1. a-InGaZnO4 at a low density of 5.53 g/cm³, O atom (of a hydroxyl; neighbours In at 2.26 Å (which has 6 O), In at 2.30 Å (6 O), In at 2.46 Å (6 O); H at 0.970 Å; 0.97 Å from the defect) at interstitial H (charge -1; as a hydroxyl; nearest metals In at 2.5 Å, In at 2.7 Å, Zn at 2.7 Å, In at 2.7 Å and In at 2.9 Å): r2SCAN (remark: not checked against measurements; a learned potential made the glass; metals trap two of the electrons, and in HSE06 such forms are almost never as stable as charge +1; includes a lasting rearrangement of the glass; without the cell's charged background, about 0.2 eV higher per unit of positive charge; with the core hole its sign may differ) initial-state O 1s binding-energy shift (relative to its element's mean in the defect-free film) 0.29 eV, initial-state O 1s binding-energy shift (relative to the same atom without the defect) 0.20 eV